{"compound": "non-crystalline SiO₂ with 4.1 surface OH groups per square nanometer", "system": "reaction O-[C6H15Si]* + Ru(EtCp)2 → O-Ru(EtCp)* + [C6H15Si]EtCp (Ru(EtCp)2 = bis(ethylcyclopentadienyl)ruthenium) at a full inhibitor layer of (tert-butyl)(dimethylamino)dimethylsilane (bound by SiMe2(tBu)(NMe2) + H* → SiC6H15* + C2H7N; 2.1 per nm²), less one molecule per cell,, 1.45 nm² cell", "method": "HSE06-D3(BJ)//r2SCAN+rVV10", "remark": "not checked against measurements; from a constrained structure, not a true saddle; one patch of a glass that a learned potential made; the slab has a lower form", "apparent barrier (transition state vs. separated reactants) [eV]": 4.38, "transition-state energy relative to the adsorbed state [eV]": 5.36}
{"compound": "W(110) (clean surface)", "system": "reaction Hf(NMe2)4 → C8H23HfN4* + H* (by C-H scission; Hf(NMe2)4 = tetrakis(dimethylamido)hafnium) at a full inhibitor layer of octylphosphonic acid (bound by OctPO3H2 → PC8H18O3* + ½ H2; 5.4 per nm²), 1.48 nm² cell", "method": "rev-vdW-DF2//r2SCAN+rVV10", "remark": "not checked against measurements; a surface atom is drawn up, over an unknown barrier; from a constrained structure, not a true saddle; its electronic state is in doubt", "apparent barrier (transition state vs. separated reactants) [eV]": 13.03, "transition-state energy relative to the adsorbed state [eV]": 13.57, "inhibitor-induced shift in transition-state energy (inhibited minus uninhibited surface, each at its best site) [eV]": 16.07}
{"compound": "non-crystalline HfO₂ with 6.7 surface OH groups per square nanometer", "system": "reaction Hf(NMe2)4 → HfC8H24N4(H)* (in which the surface's O-H bond parts, with what it took from the surface in brackets; Hf(NMe2)4 = tetrakis(dimethylamido)hafnium) at a full inhibitor layer of (dimethylamino)dimethyl(3,3,3-trifluoropropyl)silane (bound by SiMe2(C2H4CF3)(NMe2) + H* → SiC5H10F3* + C2H7N; 1.7 per nm²), 1.19 nm² cell", "method": "rev-vdW-DF2//r2SCAN+rVV10", "remark": "not checked against measurements; one patch of a glass that a learned potential made", "apparent barrier (transition state vs. separated reactants) [eV]": 0.03, "transition-state energy relative to the adsorbed state [eV]": 0.69}
{"compound": "Cu(111) (clean surface)", "system": "reaction [C4H9S]* + TiBr4 → Br* + [C4H9S]TiBr3 at a full inhibitor layer of butanethiol (bound by BuSH → C4H9S* + ½ H2; 6.1 per nm²), 1.48 nm² cell", "method": "rev-vdW-DF2//r2SCAN+rVV10", "remark": "not checked against measurements; an inhibitor lifts off the surface, over an unknown barrier; includes a rearrangement of the surface; the top may be a constrained point on the way into the layer", "apparent barrier (transition state vs. separated reactants) [eV]": 2.79}
{"compound": "Ru(0001) (clean surface)", "system": "reaction RuO4 → RuO3* + O* at a full inhibitor layer of 1-hexyne (bound by BuCCH → C6H9* + ½ H2; 6.3 per nm²), 1.57 nm² cell", "method": "rev-vdW-DF2//r2SCAN+rVV10", "remark": "not checked against measurements; a higher saddle may lie on the way; the top may be a constrained point on the way into the layer; the top of the way in, as none of the reaction's own was located", "apparent barrier (transition state vs. separated reactants) [eV]": 2.33, "inhibitor-induced shift in transition-state energy (inhibited minus uninhibited surface, each at its best site) [eV]": 6.87}
{"compound": "bare TiN(100) slab", "system": "reaction [C4H9S]* + WF6 → F* + [C4H9S]WF5 at a full inhibitor layer of butanethiol (bound by BuSH → C4H9S* + ½ H2; 5.6 per nm²), less one molecule per cell,, 1.78 nm² cell", "method": "optB88-vdW//r2SCAN+rVV10", "remark": "not checked against measurements; the reference layer relaxed to a lower form; the top may be a constrained point on the way into the layer", "apparent barrier (transition state vs. separated reactants) [eV]": 0.03}
{"compound": "bare Mo(110)", "system": "reaction [C4H9S]* + MoO2Cl2 → Cl* + [C4H9S]MoO2Cl* at a full inhibitor layer of butanethiol (bound by BuSH → C4H9S* + ½ H2; 5.9 per nm²), less one molecule per cell,, 1.54 nm² cell", "method": "rev-vdW-DF2//r2SCAN+rVV10", "remark": "not checked against measurements; the top may be a constrained point on the way into the layer; the top of the way in, as none of the reaction's own was located", "apparent barrier (transition state vs. separated reactants) [eV]": 0.04}
{"compound": "amorphous Si3N4 with 4.3 NH2 and 4.3 NH per nm²", "system": "reaction Si(NCO)4 → SiC4N4O4* (in which the surface's Si-N bond parts), 1.16 nm² cell", "method": "HSE06-D3(BJ)//r2SCAN+rVV10", "remark": "r2SCAN+rVV10 missed its lab check on barriers; its edge-sharing tetrahedra may be unusually reactive; one patch of a glass that a learned potential made; the reference surface relaxed to a lower form; the slab has a lower form; the surface rearranged as it relaxed", "apparent barrier (transition state vs. separated reactants) [eV]": -0.34}